lithium lutetium fluoride in Pnma / HSE06 / calculated electronic band gap: 9.8 eV; vs measured: LiLuF4 (scheelite, I41/a): band gap 11.0 eV
zircon-type yttrium arsenate in I4_1/amd, temperature: 300 / r²SCAN / lattice contribution to the c-axis thermal conductivity at 300 K from Boltzmann transport theory at the r2SCAN level: 18.02 W/m·K
Ni3H2Se in I4/mmm / GGA-PBEsol / bulk modulus B: 62 GPa
Y3CaO2N2 in C2/m / r²SCAN / transparency bandwidth above the lowest plasmon energy: 1.15 eV / hyperbolic bandwidth: 0.00 eV / C*: 54 / L*: 31 / a* (redness/greenness): 54 / color coordinate b*: -3
ThCuTlTe3 in Cmcm / r²SCAN+rVV10 / magnetic moment per atom: 0.0 μB/atom
Ba2Pd in P42/mnm / r²SCAN / magnetic moment per atom: 0.0 μB/atom
Sn6ON7 in R3m / r²SCAN / reflectance difference between polarizations at 633 nm: 7 points / mean imaginary relative permittivity ε″ due to interband transitions in the 800–2500 nm range: 2.0 / spectrally averaged (700–1350 nm) volume-normalised absorption of a small nanosphere in water: 14.0 μm² per μm³ / spectrally averaged (400–700 nm) volume-normalised absorption of a small nanosphere in water: 2.9 μm² per μm³
Bi6Ba5O18 in R3 / r²SCAN / magnetic moment per atom: 0.0 μB/atom